formula & symmetry & system & functional & remark & result \\
\hline
Mn5Co3 & Im-3m & - & WC & doubtful: it includes the strain energy of another functional's geometry & formation enthalpy 0.0 eV atom⁻¹ \\
V2CN & P4/mmm & - & DFT-r2SCAN & - & average DOS within approximately ±0.2 eV of the Fermi level 0.643 states/eV per atom; average band velocity magnitude at E$_F$ 4.674 10⁵ m/s \\
ZrSi$_5$N$_8$ & I-4 & - & PET-OMat-S (machine-learned potential) & without LO-TO splitting & maximum zone-center phonon frequency (no LO-TO splitting) 939 1/cm \\
CdHg3SeTe3 & Pmm2 & - & RPBE & without LO-TO splitting & maximum zone-center phonon frequency (no LO-TO splitting) 150 1/cm \\
HfSi$_2$O$_6$ & C222 & sheared by +4.5% between the [001] and [100] axes & HSE06@PBE & - & calculated minimum direct band gap 6.862 eV \\
TiGeC$_2$ & P6$_3$mc & biaxially strained by +1.6% in the (0001) plane & DFT (LDA) & - & wavenumber of the lowest-lying optical phonon at the Brillouin zone centre (negative if imaginary) 84.85 1/cm \\
O3-NaScO$_2$ & - & biaxially strained by +3% in the (0001) plane & CHGNet 0.3.0 (machine-learned potential) & - & E$_{strained}$ − E$_{unstrained}$ 14.65 meV atom⁻¹; direction-averaged in-plane stress σ$_{ip}$ (positive for tension) 6.248 GPa \\
WMoTe$_4$ & - & freestanding sheet, both in-plane lattice constants changed by +1.2% & DFT-PBE & - & mean NN distance 2.747 Å; thickness excluding van der Waals radii 3.595 Å; shortest bond length from Te to its first coordination sphere 2.746 Å; first-shell Te bond distance (max.) 2.750 Å \\